Computed values

Calculations on a phosphorus-for-oxygen substitution (next to 6 Mg) in Mg$_{2}$ZnO$_{3}$ (#164) (1 in 27) with DFT-PBE yield a total spin magnetic moment of the cell of 1 Bohr magnetons and a maximum site-projected spin moment of 0.316 Bohr magnetons.
With r2SCAN+D3(BJ)-ATM, we obtain for a sulfur-for-iodine substitution (site 2 of 2) in β-BiI (#12) (1 in 12) (remark: doubtful) a total spin magnetic moment of the cell of 0.000 Bohr magnetons and a maximum site-projected spin moment of 0.000 Bohr magnetons.
Calculations on a neutral As vacancy (site 1 of 3) in In2Ga4PAs5 (Pmm2) (24-atom cell) with PBE+D3(BJ) (remark: doubtful) yield a total spin magnetic moment of the cell of 0.415 Bohr magnetons and a maximum site-projected spin moment of 0.092 Bohr magnetons.
Calculations on a nitrogen-for-oxygen substitution (site 1 of 9) in rhombohedral alite (Ca$_{3}$SiO$_{5}$) (1 in 15) with DFT-r2SCAN yield a total spin magnetic moment of the cell of 1 Bohr magnetons and a maximum site-projected spin moment of 0.480 Bohr magnetons.
With DFT-PBE, we obtain for neutral lithium on the niobium site in ferroelectric LiNbO$_{3}$ (#161) (40-atom cell) a total spin magnetic moment of the cell of 4 Bohr magnetons and a maximum site-projected spin moment of 0.755 Bohr magnetons.
Calculations on a neutral silicon vacancy (site 1 of 2) in GeSi$_{3}$O$_{8}$ (#65) (24-atom cell) with DFT-r2SCAN yield a total spin magnetic moment of the cell of 3.97 Bohr magnetons and a maximum site-projected spin moment of 0.495 Bohr magnetons.
Calculations on Fe substituting for Pt in Cs2PtI6 (Fm-3m) (1 in 4) with DFT-PBEsol (remark: doubtful: the moment doesn't fit the electron count, so bands are partly filled on this k-mesh) yield a total spin magnetic moment of the cell of 4.749 Bohr magnetons and a maximum site-projected spin moment of 3.465 Bohr magnetons.
With DFT-PBE, we obtain for a phosphorus-for-oxygen substitution (next to 3 Mg and 3 Zn) in MgZnO$_{2}$ (#166) (1 in 16) (remark: doubtful) a total spin magnetic moment of the cell of 0.374 Bohr magnetons and a maximum site-projected spin moment of 0.090 Bohr magnetons.